Formula & Space group & Case & Method & Remark & Result \\
\hline
MgYAl4 & P-3m1 & (10-10) slab, 4.8 Å film & HSE06 & doubtful & D(E) averaged from about 0.2 eV below to about 0.2 eV above E_F 0.424 states/eV per atom \\
TaMoS2Te2 & P3m1 & As_{S} (site 2 of 4), 1 in 12 & rVV10 & - & D(E) averaged from about 0.4 eV below to about 0.4 eV above E_F 0.607 states/eV per atom; spin polarisation near the Fermi level -2.04 %; M_tot per cell 2.51 μB; maximum atom-resolved spin moment 0.222 μB \\
Ca2Au2AsSb & P3m1 & neutral Sb vacancy, 24-atom cell, from the pure elements & OFR2 & doubtful: it includes the strain energy of another functional's geometry & formation enthalpy 1.18 eV \\
BeHgS2 & R3m & (11-20) slab, 9.3 Å film & PBEsol & - & IP 5.74 eV \\
Pd2SiGeSe6 & Cm & - & r2SCAN+rVV10 & - & density 5.395 g/cm³; mean nearest-neighbour distance 2.356 Å; lattice parameter a 14.69 Å; cell length b 3.610 Å; length of lattice vector c 9.491 Å; β (conventional cell) 105.6 degrees \\
Rh6PtGa & C2/m & neutral Ga-on-Rh antisite (next to 2 Ga, 2 Pt and 8 Rh), 32-atom cell, from the pure elements & PET-OMAD-S (machine-learned potential) & - & formation enthalpy -1.00 eV \\
ordered Hf2BiSb0.5As0.5 & P-3m1 & Ga_{As}, 1 in 4 & r2SCAN & - & lattice parameter a 4.028 Å; length of lattice vector c 13.49 Å; average distance from the dopant site to its 6 nearest neighbors 2.677 Å; relative change in volume per atom 0.283 % \\
BaIn2Te4 & I422 & (100) slab, 4.2 Å film & HSE06 & - & surface energy σ 0.17 J/m^2 \\
ordered Sn0.1875Ge0.6875Si0.125 & P3m1 & - & MS-PBEl & - & theoretical highest occupied to lowest unoccupied eigenvalue gap 0.000 eV \\
Sr2TeBr2 & R-3m & two-dimensional crystal, 1 layer & SevenNet-l3i5+D3(BJ) (machine-learned potential) & - & energy of cleavage 0.19 J/m^2 \\
Cs4PtO4 & I4/m & F_{O}, 1 in 16 & PBEsol & - & substitutional energy -1.99 eV \\
CaIr2SiGe & P4/nmm & neutral Ir-on-Ge antisite, 30-atom cell, from the pure elements & r2SCAN & - & formation enthalpy 0.96 eV \\
CoAlGe & P4/nmm & - & HSE06 & - & magnetic moment 0.24 μB/atom \\
As2Se3 & - & sheet & HSE06 & - & IP 5.44 eV \\
Ca2Pt7GaP3 & F222 & S_{P} (4-fold site), 1 in 12 & PBEsol & doubtful: it relaxed to a cell whose proportions differ from the given one's by over 8% & D(E) averaged from about 0.4 eV below to about 0.4 eV above E_F 0.324 states/eV per atom \\
Cd3Ga2GeO8 & Cm & neutral V_{Cd} (site 2 of 3), 28-atom cell & AM05 & - & M_tot per cell 2 μB; maximum atom-resolved spin moment 0.543 μB \\
Sr4CuNi3Ge2Si2 & Fmm2 & - & MACE-MPA-0 (machine-learned potential) & doubtful: the cell and its end members may not have kept one structure & formation energy referenced to the P4mm phases of Sr2Ni2GeSi and Sr2Cu2GeSi 6.493 meV atom⁻¹ \\
La2YSb2 & P4/mbm & - & r2SCAN & - & mean atomic volume 31.9 Å³/atom \\
Tl2CuNiF6 & P4/mmm & neutral V_{F} (next to 1 Cu and 1 Ni), 30-atom cell & HSE06 & not the ground state & M_tot per cell 8 μB; maximum atom-resolved spin moment 1.802 μB \\
HfCo5 & F-43m & neutral Co-on-Hf antisite, 24-atom cell & HISS & doubtful: the run may have ended in a false, metastable or unconverged electronic or spin state & spin polarisation near the Fermi level -16.84 %; M_tot per cell 37.1 μB; maximum atom-resolved spin moment 2.389 μB \\
CdSe & Pmmn & (100) surface, 10.8 Å film & PBEsol & - & surface energy σ 0.30 J/m^2 \\
Sr2PtZn & P21/m & (100) slab, 17.3 Å film & PBEsol & - & D(E) averaged from about 0.2 eV below to about 0.2 eV above E_F 0.516 states/eV per atom \\
Nb6IrSn & Pm-3 & - & vdW-DF3-opt2 & - & D(E) averaged from about 0.4 eV below to about 0.4 eV above E_F 1.074 states/eV per atom \\
layered LiNbO2 & - & Ir_{Li}, 25% Ir & LDA & doubtful: the moment doesn't fit the electron count, so bands are partly filled on this k-mesh & M_tot per cell 1.657 μB; maximum atom-resolved spin moment 1.431 μB \\